| crystal | space group | case | functional | result |
|---|---|---|---|---|
| orthorhombic Lu₃TaO₇ | C222₁ | using the La₃TaO₇ cell parameters | HSE06 | theoretical smallest direct gap 5.085 eV |
| B5PAsSb3 | R3m | - | r2SCAN | volume 15.9 Å³/atom |